Computed values

compound; space group; case; theory; remark; result
gas-phase dissociation GaH2(SiMe3)⁻ → GaH2⁻ + SiMe3; -; -; ωB97M-V//ωB97X-D3(BJ); not checked against measurements; E_diss at 0 K 2.32 eV
the hcp Ru(0001) / about 4 Å of melt-quenched TiO / hcp Ru(0001) junction; -; the lowest in energy of 3 small samples, listed from the bottom up, close-packed rows parallel; r2SCAN + Landauer transport; "this method missed its lab check on sharp joins of pure metals; a learned potential made the glass"; "RA product 5.76 fΩ m²; 1 − T̄ (T̄ = mean electron transmission probability) 90.7 %; Landauer conductance per unit area 0.1575 ×10¹⁵ S/m²"
freestanding Hf₀.₅Zr₀.₅O₂ membrane with (112) faces and 8 cation layers, derived from the tetragonal P42/nmc polymorph; -; indexed on a 3.6 × 3.6 × 5.2 Å cell, Hf and Zr in alternate planes, with 3 × (O replaced by 2 F) on each face per 37 Å² cell; LDA on r2SCAN+rVV10 geometries; "not checked against measurements; the film left that phase as it relaxed, and what it became depends on the search"; "area-normalized excess energy ΔE/2A (average of both faces, relative to the crystal and free HF and H₂O at 0 K) -1.184 J/m2; relative energy (references: monoclinic P21/c bulk, free HF and free H₂O, 0 K) -254.1 meV per cation; abs(E_vac(top face) − E_vac(bottom face)) 0.01 eV"
the reaction CHCHCHC* → CCHCHC* + H* on Rh(211); -; -; r2SCAN+rVV10//rev-vdW-DF2; "not checked against measurements; the slab's lower magnetic state isn't used"; ΔE_rxn (species adsorbed separately) -0.21 eV
the third intermediate in the aqueous cleavage of the Sn-O bond of Sn(OH)3-OGa(OH)2(H2O) (a cluster model of an oxide of In, Ga, Zn or Sn, such as IGZO or ITO) by H2O2 (keeping its O-O bond); -; "3 further explicit waters, etchant at 1 mol/L, a path on which the metal first binds the new group; at this point: with the bond whole and a new group other than water on the metal"; ωB97M-V/SMD//B3LYP-D4; -; "Sn-O WBO (bond to leaving group) 0.11; IAO net charge q(Sn) of the central atom 1.95 e; leaving O atom charge (IAO) -0.70 e"
a rearranged form of amorphous Al2O3 with OH, after replacing 0.9 OH per nm² by F; -; 1.11 nm² cell; r2SCAN+rVV10; one patch of a glass that a learned potential made; change in vacuum level on surface modification, aligned to the potential in the slab interior 0.18 eV
amorphous Si2N2O with 1.7 NH2, 3.4 OH and 3.4 NH per nm²; -; reaction N-H* + Ge2H6 → N-GeH3* + GeH4, 1.18 nm² cell; HSE06-D3(BJ)//r2SCAN+rVV10; "not checked against measurements; its edge-sharing tetrahedra may be unusually reactive; one patch of a glass that a learned potential made; the slab has a lower form"; "reaction energy from the separated reactants to the adsorbed products -0.23 eV; reaction energy from the separated reactants to the separated products 0.15 eV; desorption energy of the gaseous by-product 0.38 eV"
gas-phase reaction cyclo[CH(CH2CH3)CH2CH2CH2CH2CH2] → cyclo[C(CH2CH3)CH2CH2CH2CH2CH] + H2; -; -; transition-state theory on CCSD(T)//ωB97M-V with Lindemann falloff; the same calculation in ωB97M-V missed its lab check on main-group rates; log10 of the rate coefficient in s⁻¹ at 300 °C with N₂ as bath gas at 100 Pa -27.3
H₃PO₄-induced splitting of Ge(OH)₃-OGeH₃ (GeO₂ model cluster) at its Ge–O bond under aqueous conditions; -; 3 further explicit waters, etchant at 1 mol/L, associative path; PBE0-D3(BJ)/SMD//B3LYP-D4; this method missed its lab check; relative Gibbs energy of the post-reaction complex (25 °C, separated reactants as zero) 10.1 kJ mol⁻¹
gas-phase reaction Hf(N(CH3)2)3Cp + cyclo[NHSiH2NHSiH2] → Hf(cyclo[NSiH2NHSiH2])(N(CH3)2)2Cp + HN(CH3)2; -; "second reactant: a molecular model of a silazane ring of two Si; surface modeled: silicon nitride"; transition-state theory with Eckart tunneling on r2SCAN-D4//ωB97X-D3(BJ); "not checked against measurements; a structure keeps a stray imaginary mode"; "log₁₀ of the rate coefficient in cm³ molecule⁻¹ s⁻¹ at 100 °C in the high-pressure limit -17.7; log₁₀ of the rate coefficient in cm³ molecule⁻¹ s⁻¹ at 200 °C in the high-pressure limit -17.5; log₁₀ of the rate coefficient in cm³ molecule⁻¹ s⁻¹ at 300 °C in the high-pressure limit -17.3; log₁₀ of the rate coefficient in cm³ molecule⁻¹ s⁻¹ at 400 °C in the high-pressure limit -17.1"
InGaZnO₄ in a low-density amorphous state at 5.53 g/cm³; -; "O atom (bonded to 3 In and 1 Ga; 2.73 Å from the defect) at interstitial H (charge +1; as a hydroxyl; nearest metals In at 2.6 Å, In at 2.6 Å, Zn at 2.8 Å, Ga at 3.0 Å and Ga at 3.0 Å)"; r2SCAN; "not checked against measurements; a learned potential made the glass; without the cell's charged background, about 0.2 eV higher per unit of positive charge; with the core hole its sign may differ"; "initial-state contribution to the O 1s binding energy shift from the average over O atoms in the defect-free film 0.35 eV; initial-state O 1s core-level binding energy shift relative to the same atom in the defect-free structure 0.12 eV"
surface reaction SiH₄* → SiH₃* + H* on the Si-terminated MnP-type RhSi(011) surface (axes b < a < c); -; -; RPBE//rev-vdW-DF2; -; transition-state energy referenced to the vapour-phase reactant 0.19 eV
tetragonal O₂Zr; -; silver substitutional on zirconium (Ag_Zr); HSE06; -; "maximum stable charge state 1 e; lowest stable charge state -3 e"
hexagonal Au₂GaMg; No. 194; -; TASK; not checked against measurements; "ρλ along the a axis at constant λ 11.4 ×10⁻¹⁶ Ω m²; ρ₀λ product along c (constant mean free path approximation) 26.0 ×10⁻¹⁶ Ω m²; direction-averaged ρ₀λ product (constant mean free path approximation) 14.1 ×10⁻¹⁶ Ω m²"
gas-phase dissociation HfCl3(SMe) → HfCl3 + SMe; -; -; CCSD(T)//ωB97X-D3(BJ); not checked against measurements; bond dissociation energy at 0 K 3.88 eV
MgO; -; fluorine–vacancy defect pair (F_O–V_Mg), in its lowest form at each charge; DD-r2SCAN; not checked against measurements; "E(+/0) - E_VBM 1.36 eV; rate of change with pressure of ET − EV for the (+1/0) level -7 meV/GPa; pressure dependence of the (+1/0) level depth below EC, d(EC − ET)/dP 72 meV/GPa"
Ti(CH2)(CH3)Cp2 adsorbed on Si-terminated C49-TiSi2(021) (axes a < c < b); -; -; RPBE//rev-vdW-DF2; the same calculation in rev-vdW-DF2 missed its lab check; reaction energy of formation from solid titanium, gaseous CH₄ and gaseous H₂ 13.45 eV
SiH3(NiPr2) adsorbed on bare Mo(110); -; coverage 0.89 per nm², intact; vdW-DF2; "the same calculation in r2SCAN+rVV10 missed its lab check; at best metastable, as a reacted form is lower in r2SCAN+rVV10"; electronic adsorption energy ΔE_ads, exothermic negative -1.40 eV
tetragonal Al₄Ca; No. 139; calcium interstitial (Caᵢ); r2SCAN; "not checked against measurements; a lower path may exist"; "migration volume along c 8.7 Å3; attempt frequency ν* along the c axis (Vineyard) 7.9 THz; absolute value of the imaginary vibrational frequency at the transition state for the jump along the c axis 1.5 THz"
reaction Sc(N(CH3)2)3(g) + 3/2 [AlI3]2(g) + 3 H2(g) → Al3Sc(s) + 3 HCN(g) + 3 CH4(g) + 9 HI(g); -; -; ωB97M(2) with measured sublimation enthalpies and rev-vdW-DF2's formation energy of the solid; the same calculation in ωB97M-V missed its lab check; reaction enthalpy at 298 K 11.62 eV
monoclinic HfO₂; -; zirconium–vacancy defect pair (Zr_Hf–V_O), on the O site with 4 Hf neighbours at a mean 2.20 Å, net spin 0 μB at charge 0 and 1 μB at charge -1; r2SCAN; such values missed their lab check; "relaxation energy in charge state 0, from the equilibrium geometry of charge state -1 0.75 eV; HR factor, q = 0, starting at the q = -1 geometry 18; ħΩ (charge 0, 0/-1 configuration coordinate) 32 meV; ħΩ (charge -1, 0/-1 configuration coordinate) 30 meV"
gas-phase dissociative electron attachment e⁻ + Ga(OiPr) → Ga + OiPr⁻; -; -; CCSD(T)//ωB97X-D3(BJ); not checked against measurements; reaction threshold energy from thermochemistry at 0 K 2.41 eV
reaction Ru(EtCp)(dmpd)* → Ru(dmpd)* + (EtCp)* on Ru(0001) precovered with 0.6 dmpd per nm²; -; 1.59 nm² cell, dmpd: 2,4-dimethylpentadienyl; rev-vdW-DF2; "this method missed its lab check on clean surfaces' barriers; DFT didn't follow the whole path; the saddle is mainly another motion than the bond's breaking"; forward activation barrier from the adsorbed reactant 1.19 eV
β-N₄Si₃; -; phosphorus–vacancy defect pair (P_Si–V_N), charge -3, spin 1/2, on the N site with 3 Si at a mean 1.74 Å, about Cs symmetry, nucleus: N with 2 Si at 1.62 to 1.63 Å, 2.51 Å from the atom with the most spin, mean of 2 alike; HSE06; its atoms moved far from the named sites; "principal component of A(¹⁴N) with the smallest absolute value 7.10 MHz; nitrogen-14 hyperfine interaction tensor eigenvalue with the middle absolute value 7.19 MHz; principal ¹⁴N hyperfine coupling constant of largest magnitude 12.8 MHz; core contribution to A_iso(¹⁴N) -1.56 MHz"
gaseous CoCl2(NMe3)⁺; -; quintet, in loosely held pieces, cation of: dichloro(trimethylamine)cobalt; r2SCAN-D4//ωB97X-D3(BJ); "the triplet is spin-contaminated, so the true gap may differ much; a ground state's spin is unsure"; ΔE_elec(triplet − quintet) -0.19 eV
gas-phase dissociative ionization e⁻ + WCpH → WCp⁺ + H + 2 e⁻; -; -; CCSD(T)//ωB97X-D3(BJ); "not checked against measurements; a ground state's spin is unsure"; reaction threshold energy from thermochemistry at 0 K 9.84 eV
the product complex of the gas-phase protolysis Ir(acac)(CO)2 + HI → IrI(CO)2 + Hacac; -; "singlet; Hacac: acetylacetone (enol), acac: acetylacetonate"; PBE0-D3(BJ)//ωB97X-D3(BJ); not checked against measurements; enthalpy at 298 K with respect to the infinitely separated reactants -72.1 kJ mol⁻¹
gas-phase dissociative electron attachment e⁻ + Si(NMe2)4 → Si(NMe2)3 + NMe2⁻; -; -; B2GP-PLYP-D3(BJ)//ωB97X-D3(BJ); not checked against measurements; reaction threshold energy from thermochemistry at 0 K 3.74 eV
a-InZnO (In:Zn = 1:1); -; "11 O atoms (those within 4 Å of the defect) at an O vacancy holding one H (charge +1; as H on metal; the missing O was bonded to 2 In and 1 Zn; nearest metals In at 2.0 Å, Zn at 2.1 Å, In at 2.2 Å, In at 3.1 Å and Zn at 3.7 Å)"; r2SCAN; "not checked against measurements; a learned potential made the glass; without the cell's charged background, about 0.2 eV higher per unit of positive charge"; site-averaged initial-state O 1s CLBE shift relative to the same sites without the defect 0.12 eV
gamma-CuTi; -; (110) top surface, current along [1-10], single crystal with fully diffuse surfaces; r2SCAN + a Boltzmann size-effect model; "not checked against measurements; its bulk resistivity comes from a calculation that missed its lab check"; "295 K resistivity of a 5 nm-thick film 23.9 μΩ cm; 295 K resistivity of a 10 nm-thick film 20.2 μΩ cm; 295 K resistivity of a 20 nm-thick film 18.1 μΩ cm"
the reaction cod* → cyclo[CH2CH2CHCHCH2CHCHCH]* + H* on Si-terminated PtSi(011) (axes b < a < c); -; cod: 1,5-cyclooctadiene; rev-vdW-DF2; this method missed its lab check; "forward activation barrier from the adsorbed reactant 1.09 eV; transition-state energy referenced to the vapour-phase reactant -0.86 eV"
gas-phase dissociative electron attachment e⁻ + Cu(acac)(SMe2) → Cu(SMe2)⁻ (as loosely held pieces) + acac; -; acac: acetylacetonato; ωB97M-V//ωB97X-D3(BJ); "not checked against measurements; a ground state's spin is unsure"; reaction threshold energy from thermochemistry at 0 K 3.32 eV